DFT results

At the harmonic transition-state theory on r2SCAN+rVV10//rev-vdW-DF2 level, the surface reaction AlBr₂Cl* → AlBrCl* + Br* on the Al-terminated γ-TiAl(110) surface (remark: the same calculation in rev-vdW-DF2 missed its lab check on barriers; the slab's lower magnetic state isn't used) shows a log10(k_f/s⁻¹) at 200 °C of 11.0, a log10(k_f/s⁻¹) at 300 °C of 11.3, a log10(k_f/s⁻¹) at 400 °C of 11.4, a base-10 logarithm of the per-site reverse rate constant in s⁻¹ at 300 °C and unit coverages of 11.7 and a log10 γ at 300 °C, γ = reaction probability per gas-surface collision of 0.0. According to rev-vdW-DF2//r2SCAN+rVV10, the reaction Cl* + H* → HCl(g) (recombinative desorption) at the two atoms of one dimer (Si-Cl and Si-H) on otherwise clean Si(001)-2×1, with one As atom in the nearest like top site that isn't bonded to the site (2.36 nm² cell) (remark: r2SCAN+rVV10 missed its lab check on barriers; the saddle may be that of another motion) has an activation barrier of 2.54 eV, a reverse barrier from the adsorbed products of 0.07 eV and an E_a,overall incl. desorption (largest energy increase from any state to a later one) of 2.69 eV. At the HSE06 hybrid DFT level, a Si dangling bond (backed by three Si) with added H near the interface of nitrided SiO2 on Si(001) (1.4 Å into the Si from interface 1) (remark: one site in one model; a lower structure may be missing; this method missed its lab check) shows a ΔE_pass (molecular H₂ reference, E_F at Si midgap, negative if exothermic) of -1.20 eV. According to rev-vdW-DF2, an ordered monolayer of the phosphonic acid C6H7O3P (R-PO(OH)2 → RPO3* + H2, R = phenyl) on bare Co(0001) (3.17 molecules per nm², 1 per cell) (remark: this kind of calculation missed its lab check; such changes were mostly too negative) has a work function change upon coating of -1.64 eV. At the PBEsol + Landauer transport level, the asymmetric 48.2° grain boundary (5 -7 1)/(-1 -1 1) (Σ15) in CsCl-type NiAl (remark: the same calculation in r2SCAN missed its lab check on pure metals' clean boundaries; may not be converged) shows a Sharvin-corrected specific resistance of 0.812 fΩ m², a mean reflection coefficient for electrons arriving from the (5 7̄ 1) grain of 44.9 %, a mean reflection coefficient for electrons arriving from the (1̄ 1̄ 1) grain of 47.5 % and a Landauer–Büttiker conductance per unit area of 0.5693 ×10¹⁵ S/m². According to HSE06 on r2SCAN geometries, 4H-SiC (space group P6₃mc) in which Al replaces 6.25% of the C atoms (3.0×10²¹ cm⁻³) (periodic array of neutral dopants, site beside 4 Si (hexagonal), at the undoped r2SCAN lattice, site symmetry 3m, no spin-orbit coupling) (remark: not checked against measurements; another form is close in energy, and other methods may prefer it) has a calculated mean energy of the second-lowest majority-spin impurity band in the gap (above the valence band edge) of 1.35 eV, a calculated bottom of the second-lowest majority-spin impurity band in the gap (above the valence band edge) of 0.98 eV, a calculated top of the second-lowest majority-spin impurity band in the gap (above the valence band edge) of 2.80 eV, a filling of the second-lowest majority-spin impurity band in the gap of 94 %, a share on Al of the second-lowest majority-spin impurity band in the gap of 23 % and a weight of the second-lowest majority-spin in-gap impurity band on the atoms neighboring Al of 32 %. At the rev-vdW-DF2 level, the reaction CF2CO* → CF2* + CO* on Ir(211) (remark: not checked against measurements) shows a reaction energy E_rxn, non-interacting separate adsorbates of -1.67 eV. According to RPBE on rescaled rev-vdW-DF2 geometries, substitutional Pt at a top-layer Ni site of the Ni-terminated δ-Ni₂Si(100) surface (axes b < a < c) (remark: the same calculation in rev-vdW-DF2 missed its lab check on pure metals; run without spin, though it may be magnetic) has a ΔE_seg (this site minus the equivalent site at 4.4 Å depth) of -0.37 eV. At the r2SCAN meta-GGA level, an O atom (bonded to 2 Ga; 2.95 Å from the defect) at interstitial H (charge -1; as H on metal; nearest metals Ga at 1.5 Å, Zn at 2.6 Å, Ga at 3.0 Å, Ga at 3.0 Å and Ga at 3.1 Å) in amorphous oxide with a metal composition of In:Ga:Zn = 1:3:2 (remark: such values missed their lab check; a learned potential made the glass; usually not the lowest form at this charge; the sign means little, as η is near 1) shows a C_Q (e²qQ/h) of ¹⁷O of -5.32 MHz and an electric-field-gradient (EFG) asymmetry η of 0.92. At the ωB97X-D3(BJ) level, the gas-phase protolysis SiH3N(CH3)2 + HCOOH → SiH3OCHO + HN(CH3)2 shows a length of the newly formed H–N bond in the second product of 1.01 Å and a Mayer bond order of the new H-N bond in the second product of 0.98. According to CCSD(T)//ωB97X-D3(BJ), gaseous IrOBr (name: bromooxoiridium) (remark: not checked against measurements; spin-contaminated) has a VIE of 9.86 eV, an IE_ad of 9.86 eV and an EA (vertical) of 2.35 eV. At the HISS level, O vacancy with added F near the amorphous HfO₂/amorphous InGaZn₄O₇ interface (0.2 Å into the amorphous HfO2 from interface 1) (remark: one site in one model; the defect moves or rebonds away from this site; a lower structure may be missing; not checked against measurements) shows a F binding energy with E_F at the valence band edge of a-InGaZn₄O₇ (free-atom reference, positive = bound) of 0.32 eV, a binding energy of F relative to a free F atom (positive if bound), Fermi level at midgap of amorphous InGaZn₄O₇ of 2.02 eV and an energy released on binding a free F atom, with the Fermi level at the conduction-band minimum of amorphous InGaZn₄O₇ of 3.72 eV. According to DFT-LDA, wurtzite GaN alloyed with In at 33.3% of the cation sites ((0001) film at +3% biaxial strain, one quasi-random Ga32In16N48 cell) (remark: not checked against measurements) has a basal-plane static dielectric constant at fixed strain of 12.16 and a κ_33 (static, fixed strain) of 12.88. At the ωB97M-V/SMD//B3LYP-D4 level, the first transition state in the aqueous cleavage of the Ga-P bond of Ga(OH)2(H2O)-PH2 (a cluster model of GaP) by HBr (3 further explicit waters, etchant at 1 mol/L, its parts already together, a path on which the metal first binds the new group; at this point: Ga-Br forms) shows a Wiberg bond index (WBI) for the Ga-P bond to the departing group of 0.99, an IAO charge on the central Ga atom of 1.03 e, a q_IAO(leaving P) of -0.17 e and a Ga-Br Wiberg bond order (forming bond) of 0.21. At the r2SCAN on r2SCAN+rVV10 geometries level, a surface Hf atom (bonded to 6 O, and to F of the adsorbate; 1.6 Å below the adsorbate-free surface's top heavy atom; one of 2 alike) beside intact adsorbed BF3 on hydroxylated monoclinic HfO2(-111), with 2.3 terminal OH and 2.3 bridging OH per nm² (coverage 0.76 per nm²) shows a Bader charge on Hf in the ground state of 2.68 e and a Hf Bader charge (core-hole state, incl. hole charge) of 2.83 e. At the r2SCAN meta-GGA level, antimony substituting for tantalum in rock-salt TaC (Fm3̄m) (remark: not checked against measurements) shows a defect relaxation volume of 5.3 Å³, a rate of change of formation energy with (001) in-plane biaxial tensile strain of -181 meV/% and a strain derivative of the defect formation energy under uniaxial tension along [100] of -77 meV/%. At the optB88-vdW//r2SCAN+rVV10 level, Mo(CO)6 adsorbed on a full inhibitor layer of acetylacetone (enol) (bound by Hacac + NH2* → C5H7O2* + NH3; 3.4 per nm²), less one molecule per cell, on amorphous Si₃N₄ with 4.3×10¹⁴ cm⁻² NH₂ and 4.3×10¹⁴ cm⁻² NH (1.16 nm² cell) (remark: not checked against measurements; one patch of a glass that a learned potential made; the slab has a lower form) shows a molecular E_ads, negative for exothermic adsorption of -0.88 eV. According to r2SCAN+rVV10, a surface Ru atom (bonded to 6 Al and 4 Ru, and to O of the adsorbate; level with the adsorbate-free surface's top heavy atom) beside reacted Si(OEt)4 (split into C6H15O3Si (on Al and Ru) and C2H5O (on Al and Ru)) on clean (110) surface of RuAl (coverage 1.00 per nm²) (remark: other products may be lower) has a distance from Ru to its nearest bonded Al neighbour of 2.54 Å, a length of the longest ruthenium–aluminum bond of 2.64 Å, a minimum Ru–Ru bond length of 2.90 Å, a largest bond length d(Ru–Ru) of 3.08 Å and a Ru(surface)-O(adsorbate) bond distance of 2.23 Å. At the r2SCAN+rVV10 level, an W atom at an interstitial site inside a suspended 2H-WSe₂ monolayer shows an equilibrium charge state at midgap of 0.00 e. According to transition-state theory on optB88-vdW//r2SCAN+rVV10, the reaction acetone → C3H6O* (in which the surface's O-Si bond parts) on amorphous SiO₂ with 4.1 OH/nm² (1.45 nm² cell, gas at 10 Pa) (remark: r2SCAN+rVV10 missed its lab check on sticking probabilities; one patch of a glass that a learned potential made; the slab has a lower form; with estimated vibrations) has an activation energy for reaction out of the adsorbed state from the Arrhenius equation at 250 °C of 2.07 eV, a log10 of the rate constant from the adsorbed state in s⁻¹ at 250 °C of -8.7, a log10(k_rev/s⁻¹) at 250 °C of -6.5 and a log10 of the reactive uptake coefficient at 250 °C of -14.7. According to r2SCAN meta-GGA, an O atom (bonded to 3 In; 3.92 Å from the defect) at interstitial H (charge -1; as a hydroxyl; nearest metals In at 2.6 Å, In at 2.6 Å, In at 2.8 Å, In at 2.9 Å and In at 3.0 Å) in In₂O₃ in the amorphous state (remark: such values missed their lab check; a learned potential made the glass; it may ionize in a larger cell; metals trap two of the electrons, and in HSE06 such forms are almost never as stable as charge +1; includes a lasting rearrangement of the glass) has a C_Q (e²qQ/h) of ¹⁷O of 4.38 MHz and an electric-field-gradient (EFG) asymmetry η of 0.23. At the ωB97M-V/C-PCM//B3LYP-D4 level, Ge-H bond cleavage in Ge(GeH₃)₂(SiH₃)-H (SiGe cluster model) by aqueous OH⁻ (3 further explicit waters, etchant at 1 mol/L, direct path with no adduct) (remark: this method missed its lab check; the change with temperature is unreliable; ωB97M-V's barriers for Ge and SiGe are far above those from measured etch rates) shows a base-10 logarithm of the per-bond Eyring rate in s⁻¹ at 80 °C and an etchant concentration of 1 mol L⁻¹ of -7.1. At the LDA on r2SCAN+rVV10 geometries level, (0001)-oriented wurtzite GaN between short-circuited tantalum-terminated TaN(111) electrodes (8 cation planes thick, rock-salt TaN strained to fit the film, single domain) (remark: the same calculation in HSE06 missed its lab check; an interface reacted; a band edge is near the Fermi level in r2SCAN+rVV10, so carriers may spill into the film; in GaN, electron barriers came out too high and hole barriers too low) shows an electron Schottky barrier height with polarization pointing away from the interface of 0.40 eV, an electron injection barrier at the electrode to which the polarization points of -0.08 eV, a depth of the valence-band maximum below the electrode Fermi level (P away from the interface) of 1.59 eV and an E_F − E_V at the interface that the polarisation points towards of 2.07 eV. At the optB86b-vdW on r2SCAN geometries level, Co on V's site in V2N (P-31m) (remark: not checked against measurements) shows a heat of solution of cobalt (references: bulk Co and bulk V) of 1.93 eV.